Relaxed structures from a DFT study of S on N's site next to a vacancy of N in AlN (P63mc)

They can include metastable forms, forms that only their symmetry keeps from distorting, and reference structures, such as a clean host or a free molecule. Many lattices were held, and may come from another functional. Learned potentials proposed many of the starting structures, and made any amorphous part.

A supercell with the defect (80 Al, 78 N and 1 S atoms, charge +1, net moment 1 μB), relaxed in HSE06:
159
Lattice="-12.4285 0 0 6.2142 -5.3817 9.9579 -1.5536 13.4542 0" pbc="T T T"
Al -12.434 1.788 0.003
Al -9.325 1.788 0.006
Al -6.219 1.802 0.01
Al -3.11 1.8 0.021
Al -7.769 4.486 0.003
Al -4.657 4.484 0.004
Al -6.207 7.171 0.001
Al -3.112 7.171 0
Al -7.76 9.872 0.005
Al -4.657 9.869 0.001
Al -1.545 9.865 0.014
Al -12.427 12.558 0.01
Al -9.323 12.56 0.013
Al -6.21 12.563 0.002
Al -3.107 12.555 0.009
N -10.877 4.453 1.843
N -9.285 7.197 1.832
N -0.031 7.208 1.834
N -10.873 -0.905 1.908
N -7.761 -0.893 1.908
N -4.651 -0.89 1.901
N -1.543 -0.909 1.911
N -9.324 1.788 1.906
N -6.214 1.798 1.909
N -3.1 1.796 1.913
N -0.001 1.785 1.902
N -7.775 4.488 1.907
N -4.655 4.482 1.905
N -1.547 4.489 1.895
N -6.209 7.176 1.898
N -3.112 7.176 1.893
N -1.528 9.849 1.928
N -10.83 9.883 1.854
N -7.75 9.874 1.898
N -4.654 9.871 1.895
Al -10.873 6.286 2.108
Al 0.065 8.991 2.446
Al -10.877 0.888 2.491
Al -7.763 0.899 2.49
Al -4.659 0.902 2.492
Al -1.553 0.886 2.492
Al -9.324 3.581 2.478
Al -6.213 3.59 2.491
Al -3.102 3.589 2.497
Al -0.003 3.578 2.476
Al -7.76 6.283 2.476
Al -4.659 6.276 2.485
Al -1.562 6.286 2.476
Al -9.294 8.977 2.464
Al -6.203 8.971 2.484
Al -3.111 8.966 2.486
Al -1.544 11.644 2.505
Al -10.865 11.667 2.478
Al -7.755 11.669 2.484
Al -4.659 11.66 2.493
N 0.01 -1.855 4.408
N -9.316 -1.793 4.379
N -6.199 -1.771 4.387
N -3.114 -1.793 4.395
N -7.758 0.89 4.391
N -4.659 0.905 4.394
N -1.561 0.866 4.392
N 1.549 0.875 4.393
N -0.021 3.539 4.384
N -9.315 3.555 4.386
N -6.219 3.588 4.394
N -3.103 3.582 4.397
N -7.735 6.28 4.383
N -4.67 6.269 4.383
N -1.618 6.272 4.371
S 1.464 6.365 4.364
N -9.264 9.011 4.372
N -6.221 8.968 4.388
N -3.172 8.972 4.376
Al 1.581 9.867 4.92
Al -7.759 -0.898 4.972
Al -4.653 -0.879 4.984
Al -1.552 -0.924 4.981
Al 1.55 -0.922 4.984
Al -0.019 1.747 4.978
Al -9.31 1.754 4.976
Al -6.211 1.794 4.98
Al -3.105 1.787 4.979
Al -7.769 4.482 4.981
Al -4.66 4.48 4.972
Al -1.554 4.487 4.979
Al -6.184 7.176 4.978
Al -3.152 7.184 4.979
Al -1.626 9.809 5.046
Al -7.733 9.913 4.978
Al -4.688 9.875 4.983
Al 1.54 4.243 5.074
Al -9.095 7.312 5.076
Al -0.375 7.452 5.119
N 3.08 -3.606 6.833
N -6.223 -3.587 6.876
N -3.12 -3.591 6.882
N -0.031 -3.563 6.939
N -7.775 -0.907 6.868
N -4.662 -0.894 6.891
N -1.556 -0.899 6.876
N 1.548 -0.9 6.881
N -6.215 1.792 6.888
N -3.107 1.792 6.886
N 0.001 1.791 6.875
N 3.105 1.792 6.874
N -7.775 4.489 6.878
N -4.66 4.491 6.872
N -1.545 4.492 6.877
N 1.555 4.459 6.919
N -9.298 7.189 6.918
N -6.219 7.176 6.879
N -3.112 7.18 6.883
N -0.026 7.189 6.949
Al -6.213 3.596 7.45
Al -3.103 3.596 7.445
Al -6.222 -1.795 7.46
Al -3.104 -1.799 7.463
Al -0.009 -1.775 7.492
Al 3.098 -1.8 7.456
Al -7.776 0.886 7.454
Al -4.66 0.899 7.472
Al -1.55 0.89 7.457
Al 1.554 0.893 7.468
Al -0.016 3.575 7.494
Al 3.124 3.575 7.496
Al -7.752 6.27 7.502
Al -4.664 6.284 7.467
Al -1.576 6.272 7.506
Al 1.549 6.281 7.469
Al -6.223 8.969 7.475
Al -3.128 8.969 7.496
Al -0.024 8.992 7.506
Al 3.095 8.988 7.489
N 4.647 0.89 9.348
N -6.21 3.608 9.347
N -3.093 3.604 9.337
N -4.667 -4.486 9.373
N -1.558 -4.486 9.387
N 1.554 -4.471 9.391
N 4.65 -4.482 9.378
N -6.227 -1.805 9.353
N -3.097 -1.804 9.358
N -0.001 -1.784 9.387
N 3.105 -1.8 9.359
N -4.661 0.9 9.403
N -1.538 0.89 9.351
N 1.556 0.895 9.366
N 0.001 3.585 9.38
N 3.118 3.587 9.385
N -7.764 6.275 9.39
N -4.661 6.291 9.363
N -1.557 6.281 9.39
N 1.557 6.279 9.366
Al -4.662 -0.938 9.903
Al 4.656 -0.901 9.949
Al -6.252 1.819 9.892
Al -3.067 1.818 9.895
Al -4.644 4.496 9.918
